First-principles data

DFT-r2SCAN predicts that interstitial Al at the Σ5 (310)[001] symmetric tilt grain boundary in rock-salt TiN (one solute per 0.57 nm² of boundary area) (remark: not checked against measurements) has a ΔE_seg for the preferred segregation site, vs an interstitial site in bulk TiN (<0 = bound) of -6.62 eV.